Computed values

1. tetragonal Ta$_{3}$Au (001) [P4mm]: DFT (r2SCAN) H adsorption energy (r2SCAN) -0.15 eV